Simulation summary

| Compound | Symmetry | Case | Functional | Result |
|---|---|---|---|---|
| monoclinic Sr2SnSi2 | P2/m | - | r²SCAN | density of states within about 0.4 eV of the Fermi level 0.363 states/eV per atom; highest zone-centre vibration of the computed cell 430.0 cm⁻¹ |
| WVSe3Te | P3m1 | on the lattice of WMoSe3Te | HSE06+D3(BJ) | density of states within about 0.4 eV of the Fermi level 0.109 states/eV per atom; spin polarisation near the Fermi level -39.40 %; largest spin moment on one atom 1.224 μB |